| Compound | Symmetry | System | Method | Remark | Result | expt. |
|---|---|---|---|---|---|---|
| BaCdS2 | Pnma, no. 62 | Zn_Cd, 1 in 8 | DFT-r2SCAN | doubtful: this method may have relaxed the cell to another structure than the given one | theoretical widest gap near the Fermi level 2.204 eV; theoretical gap between filled and empty levels 2.204 eV | - |
| ilmenite-type zinc metagermanate | - | - | evGW@r²SCAN | - | theoretical widest gap near the Fermi level 5.317 eV; theoretical gap between filled and empty levels 5.317 eV | - |
| Mg2CdZnSe4 | P3m1, no. 156 | Vac_Cd⁰, 32-atom cell, from the pure elements | DFT-PBEsol | - | formation energy 3.30 eV | - |
| ZrTiSb2 | P21 | (100) surface, 11.0 Å film | DFT-HSE06 | - | density of states within about 0.2 eV of the Fermi level 0.403 states/eV per atom | - |
| V11Pt | Immm, no. 71 | - | MEAM (force field) | - | bulk modulus 164 GPa | - |
| Ca2Pd4AlGe3 | P-4m2, no. 115 | Pd_i⁰, 30-atom cell, from the pure elements | PET-OMat-S (machine-learned potential) | - | formation energy 0.66 eV | - |
| Ba2Pd3In | R-3m, no. 166 | N_i⁰, 24-atom cell | TM | - | density of states within about 0.4 eV of the Fermi level 0.491 states/eV per atom | - |
| MgVO3 | Cmcm, no. 63 | (1 1 0) surface, 9.3 Å film | DFT-HSE06 | - | largest spin moment on one atom 0.782 μB | - |
| Mg8La | - | (110) surface slab, about 14 Å thick ({100} on the underlying cubic axes), with In for the outermost Mg | HSE03+SOC | - | theoretical band gap 0.00 eV | - |
| PtCu3 | P63/mmc, no. 194 | (0001) surface, 4.2 Å film | DFT-HSE06 | - | theoretical band gap 0.00 eV | bulk PtCu3 (disordered fcc (A1), Fm-3m): band gap 0 eV (metallic, no gap) |
| W3RuIr2 | P4/mmm, no. 123 | (1 0 1) surface, 5.4 Å film | TM | - | work function 4.64 eV | - |
| Hf3FeRh2 | P4/mmm, no. 123 | (1 1 0) surface, 8.8 Å film | DFT-r2SCAN | doubtful | work function 4.14 eV | - |
| Co2NiPd | Pmm2, no. 25 | - | DFT (LDA) | - | net magnetic moment 1.11 μB/atom | - |
| SrMg2CrN4 | Pmn21, no. 31 | (0 1 0) surface, 11.2 Å film | MS-PBEl | - | electron affinity 2.30 eV | - |
| boron monoselenide (BSe) | R3m, no. 160 | two-dimensional crystal, 1 layer | HISS | doubtful | mean electron effective mass 0.42 m_e | - |
| ScCuIn | P63/mmc, no. 194 | Vac_Cu⁰, 36-atom cell | DFT-HSE06 | - | density of states within about 0.4 eV of the Fermi level 0.508 states/eV per atom | - |
| RuGa2Al6 | P31m, no. 157 | Vac_Al⁰ (13-fold site), 27-atom cell | vdW-DF-cx | - | density of states within about 0.4 eV of the Fermi level 0.327 states/eV per atom | - |
| TaRhP | Pnma, no. 62 | (0 1 0) surface, 5.6 Å film | TASK | - | work function 4.09 eV | - |
| LaRuGe | P4/nmm, no. 129 | H_i⁰, 24-atom cell | r²SCAN+SOC | - | density of states within about 0.4 eV of the Fermi level 0.624 states/eV per atom | - |
| CdSiN2 | Pna21 | (010) surface, 6.7 Å film | DFT-PBEsol | - | ionization energy 5.73 eV | - |
| NbPtB | Cmcm, no. 63 | Vac_B⁰, 30-atom cell | DFT-PBEsol | - | density of states within about 0.4 eV of the Fermi level 0.460 states/eV per atom | - |
| HfZn8 | I4/mmm, no. 139 | C_i⁰, 27-atom cell | DFT-PBEsol | - | density of states within about 0.4 eV of the Fermi level 0.319 states/eV per atom | - |
| Ti4AuZnC2 | P-6m2, no. 187 | Si_C, 1 in 8 | DFT-PBEsol | - | density of states within about 0.4 eV of the Fermi level 0.723 states/eV per atom | - |
| Nb5Mn4Ru | P4/mmm, no. 123 | (1 1 0) surface, 4.3 Å film | HISS | doubtful | work function 4.25 eV | - |
| SrPt3Al2 | P6/mmm, no. 191 | Si_Al, 25% Si | DFT-HSE06 | doubtful | density of states within about 0.4 eV of the Fermi level 0.243 states/eV per atom | - |
| AgTeI | C2/m, no. 12 | (0 1 0) surface, 8.4 Å film | SOGGA | - | work function 5.09 eV | - |
| rock-salt CrN | Fm-3m | (001) surface, 4.1 Å film | DFT-PBEsol | not the ground state | work function 3.97 eV | - |
| Sn6Sb2TeSe3 | P-1, no. 2 | P_Se (site 2 of 2), 1 in 9 | DFT-r2SCAN | doubtful: the cells may differ in a second way, such as a distortion that only some of them made, so their differences needn't come from the stated change | lattice constant a 4.303 Å; lattice constant b 8.492 Å; lattice constant c 9.857 Å; mean distance from the doped site to its 6 nearest neighbours 2.909 Å; change in volume per atom 0.791 % | - |
| Mg2HfPt3 | P-3m1 | - | SevenNet-l3i5 (machine-learned potential) | - | lowest optical phonon at the zone centre (negative if imaginary) 12.43 cm⁻¹ | - |
| TaWS3Se | Cm, no. 8 | - | rev-vdW-DF2 | doubtful: it includes the strain energy of another functional's geometry | formation energy -0.96 eV/atom | - |
| ZrOTe | P4/nmm | sheet, 2 layers | DFT-PBEsol | - | electron affinity 4.45 eV | - |
| Au2Zn2In | P4/mbm, no. 127 | (1 0 0) surface, 7.8 Å film | rev-vdW-DF2 | - | density of states within about 0.2 eV of the Fermi level 0.352 states/eV per atom | - |